Calculated properties

DFT-r2SCAN gives ordered Ba$_{0.2}$Sr$_{0.8}$Mg (space group P4/mmm) a reflectance at a wavelength of 450 nm of 58 %, a reflectance at a wavelength of 550 nm of 60 %, a reflectance at a wavelength of 633 nm of 53 % and a reflectance at a wavelength of 650 nm of 52 %.